crystal; space group; functional; result
monoclinic Mg35Mn4GeO40; Cm, #8; r²SCAN+U; "shear modulus 119 GPa; Young's modulus 286 GPa"
orthorhombic Na2CuSb; Cmcm, #63; r²SCAN+rVV10; "density 4.01 g/cm³; energy above competing phases 36 meV/atom; cohesive energy 2.65 eV/atom"